Calculated properties

formula, symmetry, system, theory, remark, result
pentatitanium trisilicide (Ti₅Si₃), No. 193, "vacancy-mediated migration of iron, substitutional on the Ti site, paired with V_Ti", optB86b-vdW on r²SCAN geometries, -, magnetic moment of Fe (at the transition state) 1.13 μB
a-InZnO (In:Zn = 1:2), -, "In atom (bonded to 5 O; 2.84 Å from the defect) at an O vacancy holding one H (charge +1; as H on metal; the missing O was bonded to 1 In and 3 Zn; nearest metals Zn at 1.7 Å, Zn at 2.0 Å, Zn at 2.3 Å, In at 2.8 Å and In at 3.1 Å)", HSE06 on r²SCAN geometries, "such values missed their lab check, which had only other elements; a learned potential made the glass; includes a lasting rearrangement of the glass", quadrupole coupling C_Q of ¹¹⁵In -149 MHz
silicon carbodiimide nitride (Si₂CN₄), No. 41, titanium substitutional on carbon, DD-RSH-CAM, less sure for a partly filled d or f shell; the carriers may be the host's own; a charge may not be stable; this method missed its lab check, transition level above valence band (+2/+1) 0.81 eV; transition level below conduction band (+2/+1) 6.65 eV; transition level above valence band (0/-2) 5.19 eV; transition level below conduction band (0/-2) 2.26 eV; transition level above valence band (-2/-3) 5.81 eV; transition level below conduction band (-2/-3) 1.65 eV
nitrogen on the oxygen site near the interface of a-HfO₂ on a-SiO₂, -, "1.3 Å from interface 1 in a-HfO₂, coordinated by 3 Hf", HSE06, one site in one model; this method missed its lab check, isotropic N-14 hyperfine coupling of the atom with the most spin (charge state +4) 45.7 MHz
"solution-phase Si-Si bond oxidation of Si(SiH₃)(OH)₂-SiH₃ (Si cluster model, oxidizer: HOCl, solvent: water)", -, "extra explicit H2O: 3, etchant: 1 mol/L, mechanism: one-step oxidation", ωB97M-V/C-PCM//B3LYP-D4, "this method missed its lab check; only the oxidant's O transfer was searched, and its Cl transfer may be much faster", "Gibbs energy barrier at 25 °C (largest rise from the reactants or any minimum reached first) 84.1 kJ/mol; log10 of the Eyring rate per bond in s⁻¹ (25 °C, 1 mol/L of etchant) -1.9"
α-quartz silica, -, "vacancy–hydrogen defect pair (V_Si–Hᵢ), total magnetic moment 1 μB for q = -2 and 0 μB for q = -3, metastable configuration at q = -3", HSE06, one charge is never the lowest (negative U); an unsure charge correction; such values missed their lab check, "relaxation energy (charge -2, from the geometry of charge -3) 1.37 eV; relaxation energy (charge -3, from the geometry of charge -2) 2.59 eV"
Ga₂O₃ (amorphous), -, "Ga atom (neighbours O at 1.88, 1.93 and 1.94 Å; H at 1.54 Å; nearest metal Ga at 2.76 Å; 1.54 Å from the defect) at an O vacancy holding one H (charge 0; as H on metal; the missing O was bonded to 3 Ga; nearest metals Ga at 1.6 Å, Ga at 1.8 Å, Ga at 2.3 Å, Ga at 3.3 Å and Ga at 3.7 Å)", LAK on r²SCAN geometries, not checked against measurements; a learned potential made the glass; the isotropic part lacks core polarization; this form is never the stable one in HSE06, isotropic ⁶⁹Ga hyperfine coupling -125 MHz; principal ⁶⁹Ga hyperfine value (smallest in size) -86.0 MHz; principal ⁶⁹Ga hyperfine value (middle in size) -143 MHz; principal ⁶⁹Ga hyperfine value (largest in size) -145 MHz
transition state of the gas-phase reaction MoH2Cp2 + Si(NH2)4 → MoH2(NH2)Cp + Si(NH2)3(cyclo[CHCHCHCHCH]), -, singlet path; second reactant: a molecular model of an amino group; surface modeled: silicon nitride, ωB97X-D3(BJ), "another of the model's groups binds in the highest saddle, which may lie too low", Mo-C distance (breaking bond) 2.71 Å; Mo-C Mayer bond order (breaking bond) 0.20; Si-N distance (breaking bond) 1.91 Å; Si-N Mayer bond order (breaking bond) 0.82; Mo-N distance (forming bond) 2.20 Å; Mo-N Mayer bond order (forming bond) 0.52
gas-phase metathesis SiH(CH₃)₂(N(CH₃)₂) + AlH₃ → SiH₂(CH₃)(N(CH₃)₂) + AlH₂(CH₃), -, -, transition-state theory with Eckart tunneling on PBE0-D3(BJ)//ωB97X-D3(BJ), not checked against measurements, "log10 of the rate constant in cm³ molecule⁻¹ s⁻¹ (100 °C, high-pressure limit) -20.7; log10 of the rate constant in cm³ molecule⁻¹ s⁻¹ (200 °C, high-pressure limit) -19.4; log10 of the rate constant in cm³ molecule⁻¹ s⁻¹ (300 °C, high-pressure limit) -18.6; log10 of the rate constant in cm³ molecule⁻¹ s⁻¹ (400 °C, high-pressure limit) -17.9"
low-k organosilicate glass (SiCOH) with a 1:1 CH3:Si ratio (Si₂₂C₂₂O₃₃H₆₆ supercell), -, "reaction Si-CH3 + CH3OH → Si-OCH3 + CH4 of one molecule with one Si-CH3 bond, before the molecule arrives at one representative 1.84 Å Si–C bond, attacked Si coordinated by 3 O and 1 C, leaving C by 3 H and 1 Si at 110°, 111° and 112° to that bond", r²SCAN+rVV10, the glass is a bond-switching model, Bader charge of the attacked Si 3.16 e; Bader charge of the leaving C -0.74 e
Rh(Me-amd)(CO)2 adsorbed on Rh(111) precovered with 6.4 CH3 per nm², -, "1.57 nm² cell, Me-amd: N,N'-dimethylacetamidinate", RPBE//rev-vdW-DF2, the same calculation in rev-vdW-DF2 missed its lab check on clean surfaces; a ligand is bound by another atom than usual, change in adsorption energy from the clean surface (positive if weaker) 0.98 eV
"thermal ALD of CoSi2 on Si-terminated CoSi2(111) from CoCp(CO)2, then Si2Cl6, then H2", -, "doses: 10 Pa for 2 s then 100 Pa for 10 s then 100 Pa for 10 s, with 5 s purges", a mean-field microkinetic model on r²SCAN+rVV10//rev-vdW-DF2 (worse than guessing on published processes), "this model missed its lab check; growth from the precursor alone may be false; the model has no sink for the precursor's carbon, so any that stays limits growth; no growth of CoSi2, with solid SiO2 favoured; that may be false, as this functional puts deposition too far uphill", net Co growth per cycle (100 °C) 0.00 atoms/nm²; net Si growth per cycle (100 °C) 0.00 atoms/nm²
baddeleyite-type hafnia, -, "scandium–vacancy defect pair (Sc_Hf–V_O), at the O site with 3 Hf neighbors (average distance 2.08 Å), spin moment 1 μB in the 0 charge state and 0 μB in the -1 charge state, with the -1 charge state in a metastable structure", r2SCAN, the host also self-traps holes; such values missed their lab check, emission width at 0 K (hole capture at charge -1) 0.48 eV
"Ge(111), with one H on each top Ge atom", -, "etch step (*Ge)2GeI2 → the surface without it + GeI2(g) (GeI2 leaving; once the site has reacted with 1 HI), 1.25 nm² cell", rev-vdW-DF2//r²SCAN+rVV10, r2SCAN+rVV10 missed its lab check on barriers; the product is barely a minimum; the saddle may be that of another motion, reverse barrier (from the adsorbed products) 0.00 eV
a-GaZnO (Ga:Zn = 1:5), -, defect-free, HSE06 on r²SCAN geometries, such values missed their lab check; a learned potential made the glass, mean size of the quadrupole coupling C_Q of ¹⁷O (mean over 7 quenched samples) 3.12 MHz; mean size of the quadrupole coupling C_Q of ¹⁷O (lowest of 7 quenched samples) 2.96 MHz; mean size of the quadrupole coupling C_Q of ¹⁷O (highest of 7 quenched samples) 3.20 MHz; scatter (1σ) of the mean size of the quadrupole coupling C_Q of ¹⁷O (over 7 quenched samples) 0.09 MHz; mean size of the quadrupole coupling C_Q of ⁶⁷Zn (mean over 7 quenched samples) 22.8 MHz; mean size of the quadrupole coupling C_Q of ⁶⁷Zn (lowest of 7 quenched samples) 21.7 MHz
an intermediate of the gas-phase ligand exchange Ta(CH3)3Cl2 + Zn(C2H5)2 → Ta(C2H5)(CH3)2Cl2 + Zn(C2H5)(CH3), -, "singlet, with both the old and the new bonds, off the path", PW6B95-D3(BJ)//ωB97X-D3(BJ), not checked against measurements, enthalpy at 298 K relative to the separated reactants 8.0 kJ/mol
"ZnO:Li,In (16.7 and 16.7 cat%, respectively), layered hexagonal structure with the layers fixed flat", -, "fully relaxed Zn₃₂Li₈In₈O₄₈ supercell, one special quasi-random structure", HSE06 on r²SCAN+rVV10 geometries, this method missed its lab check, calculated band gap (counting any defect levels) 1.72 eV
amorphous phase of In-Ga-Zn-O with 1:4:1 cation stoichiometry, -, "Zn atom (neighbours O at 1.91, 1.97 and 2.01 Å; H at 1.71 Å; nearest metal Zn at 2.71 Å; 1.71 Å from the defect) at an O vacancy holding one H (charge +1; as H on metal; the missing O was bonded to 1 In, 1 Ga and 2 Zn; nearest metals Zn at 1.9 Å, Zn at 1.9 Å, In at 2.2 Å, Ga at 2.5 Å and Ga at 3.6 Å)", LAK ΔSCF on r²SCAN geometries, "not checked against measurements; a learned potential made the glass; without the cell's charged background, about 0.2 eV higher per unit of positive charge", core-level Zn 2p binding-energy shift (relative to its element's mean in the defect-free film) 0.54 eV
Zr on W's site in amorphous W50Si20N30, -, mean over sites, RPBE on r²SCAN geometries, not checked against measurements; a learned potential made the glass; some hops end in hardly any well; some hops differ from the host atom's; sites were chosen for an easy hop of the host's atom, activation energy of the vacancy hop relative to W's own (barrier difference less binding) -1.29 eV
HCHO(ads) → HCO(ads) + H(ads) on Mo(110) at a Cl precoverage of 8.9 nm⁻², -, cell cross-section 1.12 nm^2, r²SCAN+rVV10//rev-vdW-DF2, "not checked against measurements; the layer rearranges into a higher form than its reference, and a lower one may exist", reaction energy (each species adsorbed separately) -0.22 eV
monoclinic zirconium dioxide, No. 14, "carbon–niobium defect pair (C_O–Nb_Zr), charge -2, spin 1/2, on the O site with 4 Zr at a mean 2.21 Å, about C1 symmetry, nucleus: Zr with 7 O at 2.06 to 2.27 Å, 3.46 Å from the atom with the most spin", HSE06, not checked against measurements, quadrupole coupling eQVzz/h of ⁹¹Zr -21.3 MHz; field-gradient asymmetry η 0.02
outward diffusion of B at the Si/Ti-terminated TiSi(210) surface, -, "axes b < c < a, 1.0 B atoms/nm², from its most stable site up to 2.15 Å deep to that on the surface", rev-vdW-DF2, "not checked against measurements; run without spin, though it may be magnetic; a host atom moved far off its site; the saddle leads to a state with a displaced host atom", overall barrier (without zero-point energy) 2.13 eV; zero-point correction to the barrier -0.02 eV; rate prefactor (300 °C) 7.3e+12 s⁻¹
"Zn-doped GaSb (F-43m, 2.7×10²⁰ cm⁻³, 1.56% of Ga sites substituted)", -, "neutral dopants in a periodic supercell, lattice constants fixed at the undoped r2SCAN+rVV10 values, without SOC", r2SCAN, not checked against measurements, "band velocity relative to the undoped band's (corrected for the array's band folding, at the Fermi surface) 0.99; spectral weight kept by the unfolded band (at the Fermi surface) 98 %; share of the band on Zn (at the Fermi surface) 0.8 %; share of the band on the replaced atom before doping (at the Fermi surface) 0.4 %"
adsorbate-free α-Al₂O₃(0001), -, "reaction AlCl3(NMe3)2* + 3 H* (on O) → Al vacancy holding 3 H + AlCl3(NMe3)2(g) at a top Al atom (originally bonded to 3 O), 1.37 nm^2 surface supercell", HSE06-D3(BJ)//r²SCAN+rVV10, not checked against measurements; a state may be metastable, desorption energy of the etch product 2.14 eV